Simulation summary

Crystal  Case  Theory  min. d(H–Hf), adsorbate H to surface Hf [Å]  Largest Δr(Si–H) upon adsorption [Å]  Largest Δr(Si–C) upon adsorption [Å]
SiHMe3 adsorbed on bare monoclinic HfO2(-111)  associative (non-dissociative) adsorption at 0.76 nm⁻²  r2SCAN+rVV10  2.16  0.022  -0.014